Calculated properties

With transition-state theory with Eckart tunneling on ωB97M-V//ωB97X-D3(BJ), we obtain for the gas-phase protolysis SiH₂(N(CH₃)₂)(OCH₃) + CH₃OH → SiH(N(CH₃)₂)(OCH₃)₂ + H₂ (remark: this method missed its lab check on rates) a log10 of the reaction probability per collision (100 °C, high-pressure limit) of -19.7, a log10 of the reaction probability per collision (200 °C, high-pressure limit) of -16.9, a log10 of the reaction probability per collision (300 °C, high-pressure limit) of -15.0 and a log10 of the reaction probability per collision (400 °C, high-pressure limit) of -13.6.

With transition-state theory with Eckart tunneling on ωB97M-V//ωB97X-D3(BJ), we obtain for the gas-phase abstraction Ir(EtCp)(CO)2 + O → Ir(cyclo[C(CH2CH2)CHCHCHCH])(CO)2 + OH (remark: not checked against measurements) a log10 of the reaction probability per collision (100 °C, high-pressure limit) of -1.7, a log10 of the reaction probability per collision (200 °C, high-pressure limit) of -2.1, a log10 of the reaction probability per collision (300 °C, high-pressure limit) of -2.3 and a log10 of the reaction probability per collision (400 °C, high-pressure limit) of -2.4.

With transition-state theory with Eckart tunneling on ωB97M-V//ωB97X-D3(BJ), we obtain for the gas-phase protolysis MoO2Br2 + CH3CH2OH → MoO2(CH3CH2O)Br + HBr (remark: this method missed its lab check on rates) a log10 of the reaction probability per collision (100 °C, high-pressure limit) of -9.5, a log10 of the reaction probability per collision (200 °C, high-pressure limit) of -8.8, a log10 of the reaction probability per collision (300 °C, high-pressure limit) of -8.2 and a log10 of the reaction probability per collision (400 °C, high-pressure limit) of -7.8.

With transition-state theory with Eckart tunneling on ωB97M-V//ωB97X-D3(BJ), we obtain for the gas-phase protolysis WOCl4 + HN(CH3)2 → WO(N(CH3)2)Cl3 + HCl (remark: this method missed its lab check on rates) a log10 of the reaction probability per collision (100 °C, high-pressure limit) of -9.3, a log10 of the reaction probability per collision (200 °C, high-pressure limit) of -8.5, a log10 of the reaction probability per collision (300 °C, high-pressure limit) of -7.9 and a log10 of the reaction probability per collision (400 °C, high-pressure limit) of -7.5.

Calculations on the vapor-phase conversion of HfI₄ and BCl₃ into HfClI₃ and BCl₂I by exchange of ligands with transition-state theory with Eckart tunneling on ωB97M-V//ωB97X-D3(BJ) (remark: not checked against measurements) yield a log10 of the reaction probability per collision (100 °C, high-pressure limit) of -8.5, a log10 of the reaction probability per collision (200 °C, high-pressure limit) of -7.7, a log10 of the reaction probability per collision (300 °C, high-pressure limit) of -7.2 and a log10 of the reaction probability per collision (400 °C, high-pressure limit) of -6.9.

Calculations on the gas-phase protolysis VOCl3 + H2O2 → VO(OOH)Cl2 + HCl with transition-state theory with Eckart tunneling on ωB97M-V//ωB97X-D3(BJ) (remark: this method missed its lab check on rates) yield a log10 of the reaction probability per collision (100 °C, high-pressure limit) of -11.9, a log10 of the reaction probability per collision (200 °C, high-pressure limit) of -10.5, a log10 of the reaction probability per collision (300 °C, high-pressure limit) of -9.5 and a log10 of the reaction probability per collision (400 °C, high-pressure limit) of -8.8.

Calculations on the gas-phase protolysis Cu(P(CH3)3)Cp + HCOOH → Cu(P(CH3)3)(HCOO) + CpH with transition-state theory with Eckart tunneling on ωB97M-V//ωB97X-D3(BJ) (remark: this method missed its lab check on rates) yield a log10 of the reaction probability per collision (100 °C, high-pressure limit) of -7.4, a log10 of the reaction probability per collision (200 °C, high-pressure limit) of -6.8, a log10 of the reaction probability per collision (300 °C, high-pressure limit) of -6.5 and a log10 of the reaction probability per collision (400 °C, high-pressure limit) of -6.2.

Calculations on the vapor-phase conversion of MoO(CH₃)₂Cl₂ and Al(CH₃)₃ into MoO(CH₃)₃Cl and Al(CH₃)₂Cl by exchange of ligands with transition-state theory with Eckart tunneling on ωB97M-V//ωB97X-D3(BJ) (ωB97X-V for some structures) (remark: not checked against measurements; overstated, as the saddle lies below the reactants) yield a log10 of the reaction probability per collision (100 °C, high-pressure limit) of -3.6, a log10 of the reaction probability per collision (200 °C, high-pressure limit) of -4.2, a log10 of the reaction probability per collision (300 °C, high-pressure limit) of -4.6 and a log10 of the reaction probability per collision (400 °C, high-pressure limit) of -4.9.

Calculations on the reaction of SiH(CH₃)₂(NH₂) with NH₃ to form SiH(CH₃)(NH₂)₂ and CH₄ in the gas phase with transition-state theory with Eckart tunneling on ωB97M-V//ωB97X-D3(BJ) (remark: this method missed its lab check on rates) yield a log10 of the reaction probability per collision (100 °C, high-pressure limit) of -30.1, a log10 of the reaction probability per collision (200 °C, high-pressure limit) of -24.9, a log10 of the reaction probability per collision (300 °C, high-pressure limit) of -21.4 and a log10 of the reaction probability per collision (400 °C, high-pressure limit) of -18.9.

Calculations on the gas-phase ligand exchange WH2Cp2 + SiH3N(CH3)2 → WH(N(CH3)2)Cp2 + SiH4 with transition-state theory with Eckart tunneling on ωB97M-V//ωB97X-D3(BJ) (remark: not checked against measurements; part of the path wasn't followed, so the barrier may be higher) yield a log10 of the reaction probability per collision (100 °C, high-pressure limit) of -40.8, a log10 of the reaction probability per collision (200 °C, high-pressure limit) of -33.6, a log10 of the reaction probability per collision (300 °C, high-pressure limit) of -28.9 and a log10 of the reaction probability per collision (400 °C, high-pressure limit) of -25.6.

Calculations on the gas-phase oxidative addition Rh(hfac)(CO) + CH3CH2I → Rh(C2H5)(hfac)I(CO) (hfac: hexafluoroacetylacetonate) with transition-state theory with Eckart tunneling on ωB97M-V//ωB97X-D3(BJ) (remark: this method missed its lab check on rates; overstated, as the saddle lies below the reactants; may be far slower at low pressure; backside and radical paths weren't searched) yield a log10 of the reaction probability per collision (100 °C, high-pressure limit) of -1.4, a log10 of the reaction probability per collision (200 °C, high-pressure limit) of -2.4, a log10 of the reaction probability per collision (300 °C, high-pressure limit) of -3.1 and a log10 of the reaction probability per collision (400 °C, high-pressure limit) of -3.5.

With transition-state theory with Eckart tunneling on ωB97M-V//ωB97X-D3(BJ), we obtain for the gas-phase oxidative addition MoHCp(CO)2 + Si2H6 → MoH(SiH3)2Cp(CO)2 (remark: this method missed its lab check on rates; overstated, as the saddle lies below the reactants; may be far slower at low pressure) a log10 of the reaction probability per collision (100 °C, high-pressure limit) of -1.5, a log10 of the reaction probability per collision (200 °C, high-pressure limit) of -2.4, a log10 of the reaction probability per collision (300 °C, high-pressure limit) of -2.9 and a log10 of the reaction probability per collision (400 °C, high-pressure limit) of -3.3.

With transition-state theory with Eckart tunneling on ωB97M-V//ωB97X-D3(BJ), we obtain for the vapor-phase conversion of HfH(CH₃O)₃ and SiH₄ into HfH₂(CH₃O)₂ and SiH₃OCH₃ by exchange of ligands (remark: not checked against measurements) a log10 of the reaction probability per collision (100 °C, high-pressure limit) of -11.9, a log10 of the reaction probability per collision (200 °C, high-pressure limit) of -9.8, a log10 of the reaction probability per collision (300 °C, high-pressure limit) of -8.7 and a log10 of the reaction probability per collision (400 °C, high-pressure limit) of -8.0.

Calculations on the reaction of Ta(CH₃)₃Cl₂ with HI to form Ta(CH₃)₂Cl₂I and CH₄ in the gas phase with transition-state theory with Eckart tunneling on ωB97M-V//ωB97X-D3(BJ) (remark: this method missed its lab check on rates) yield a log10 of the reaction probability per collision (100 °C, high-pressure limit) of -9.8, a log10 of the reaction probability per collision (200 °C, high-pressure limit) of -8.6, a log10 of the reaction probability per collision (300 °C, high-pressure limit) of -7.8 and a log10 of the reaction probability per collision (400 °C, high-pressure limit) of -7.2.

With transition-state theory with Eckart tunneling on ωB97M-V//ωB97X-D3(BJ), we obtain for the gas-phase insertion Ti(N(CH3)2)2Cl2 + SiCl2 → Ti(N(CH3)2)2(SiCl3)Cl (remark: this method missed its lab check on rates; overstated, as the saddle lies below the reactants; may be far slower at low pressure) a log10 of the reaction probability per collision (100 °C, high-pressure limit) of -2.0, a log10 of the reaction probability per collision (200 °C, high-pressure limit) of -2.9, a log10 of the reaction probability per collision (300 °C, high-pressure limit) of -3.5 and a log10 of the reaction probability per collision (400 °C, high-pressure limit) of -4.0.

With transition-state theory with Eckart tunneling on ωB97M-V//ωB97X-D3(BJ), we obtain for the reaction of AlH₂(CH₃) with H₂ to form AlH₃ and CH₄ in the gas phase (remark: this method missed its lab check on rates) a log10 of the reaction probability per collision (100 °C, high-pressure limit) of -18.8, a log10 of the reaction probability per collision (200 °C, high-pressure limit) of -15.7, a log10 of the reaction probability per collision (300 °C, high-pressure limit) of -13.7 and a log10 of the reaction probability per collision (400 °C, high-pressure limit) of -12.2.